DFT results

ScB2C (Pmma, no. 51) by r²SCAN -> atomic volume 9.8 Å³/atom